Q: What does hybrid DFT (HSE06) give for WGa4 in Im-3m?
A: The calculated E_g is 0.00 eV.